compound	space group	system	theory	bond length H-O (at the defect) [Å]	distance H···O (to the nearest acceptor that the defect's H faces) [Å]	net spin moment [μB]
HfO2	Pca21	Y on Hf's site next to interstitial H, charge 0, C1 symmetry	r2SCAN meta-GGA	0.972	1.952	0